| Formula | System | Theory | Remark | Result |
|---|---|---|---|---|
| rutile-structured TiO2 with Ti-site Hf substitution (1 in 8 f.u.) | (001) film at +2% biaxial strain, space group P1, the ideal rutile cell's axes a ≤ b, single domain at 0 K and fixed strain | PBEsol | the same calculation in r2SCAN+rVV10 missed its lab check; functionals disagree on how polar it is; the cell is polar, so this may be a frozen ferroelectric's response; undoped rutile TiO2 comes out much too soft | permittivity between fields of ±1 MV/cm (normal to the film) 207; polarization induced by 1 MV/cm (normal to the film, in the stiffer sense) 18.03 μC/cm²; energy density stored at 1 MV/cm (normal to the film, in the stiffer sense) 8.68 J/cm³ |
| Lu-doped polar orthorhombic Hf0.5Zr0.5O2 (Pca2₁) with Lu on 6.25% of cation sites and charge-compensating vacancies on 1.56% of O sites | (111)-oriented film at -2% biaxial strain, single Hf15Zr15Lu2O63 special quasirandom structure | PBEsol | not checked against measurements | lattice constant a 5.197 Å; lattice constant b 5.011 Å; lattice constant c 5.059 Å |
| monoclinic HfO2 | manganese on the hafnium site (Mn_Hf), charge +1, spin 2, about C1 symmetry, nucleus: O with 3 Hf at 2.14 to 2.19 Å, 2.87 Å from the atom with the most spin | HSE06 | the ground state is unsure | isotropic ¹⁷O hyperfine coupling a -12.7 MHz; axial ¹⁷O hyperfine coupling b (A∥ = a + 2b) -29.7 MHz; quadrupole coupling eQVzz/h of ¹⁷O -12.4 MHz; field-gradient asymmetry η 0.07; net spin on the atom (in its Voronoi cell) 0.755 electrons; net s spin on the atom (in its PAW sphere) 0.012 electrons |
| AlN(10-10) slab, initially bare, with Cl surface coverage of 4.3 atoms per square nanometre | cell area 0.93 nm² | r²SCAN+rVV10 | a rebuilt layer, which a real surface needn't reach | shift of the vacuum level from the unmodified surface (against the potential deep in the slab) 1.64 eV |
| second intermediate in the aqueous cleavage of the Si-N bond of Si(NHSiH3)2(NH2)-NHSiH3 (a cluster model of silicon nitride) by acid hydrolysis with H3O⁺ | 3 further explicit waters, etchant at 1 mol/L, associative path; at this point: adduct | B3LYP-D4/C-PCM | - | Si-N distance (bond to the leaving group) 1.800 Å; Si-O distance (new bond) 1.725 Å; angle between the new bond and the bond to the leaving group 93 degrees |
| O⁺ fragment ion production via e⁻ + ReO3 → ReO2 + O⁺ + 2e⁻ in the gas phase | - | B2GP-PLYP-D3(BJ)//ωB97X-D3(BJ) | not checked against measurements | thermochemical threshold energy at 0 K 20.38 eV |
| O–Ne pair (neutral atoms, isolated) | state: lowest found, energy reference: free atoms | scalar-relativistic Hartree-Fock | not checked against measurements | interaction energy (1.3 Å apart) 6.548 eV; interaction energy (1.4 Å apart) 5.443 eV; interaction energy (1.5 Å apart) 3.682 eV; interaction energy (1.6 Å apart) 2.449 eV; interaction energy (1.8 Å apart) 1.072 eV; interaction energy (2 Å apart) 0.463 eV |
| Lu-doped layered hexagonal Al0.83Sc0.17N (2.08% of cation sites, layers held flat) | zero stress, one Al39Sc8LuN48 special quasirandom structure (SQS) | PBEsol | not checked against measurements | lattice constant a 3.383 Å; lattice constant c 4.222 Å |